We ran PET-OMAD-S (machine-learned potential) on ZnHgGeTe4 [C2, no. 5] and found that its ΔH_mix relative to Hg2GeTe4 (I-4) and Zn2GeTe4 (I-4) is 11.31 meV atom⁻¹. We ran Hartree-Fock on Zn3HgGe2Te8 [C2, no. 5] (remark: doubtful: it includes the strain energy of another functional's geometry) and found that its ΔH_mix relative to Hg2GeTe4 (I-4) and Zn2GeTe4 (I-4) is -3.085 meV atom⁻¹. When ZnHg3Ge2Te8 [C2, no. 5] is calculated with optB88-vdW (remark: doubtful: it includes the strain energy of another functional's geometry), the ΔH_mix relative to Hg2GeTe4 (I-4) and Zn2GeTe4 (I-4) is 8.228 meV atom⁻¹.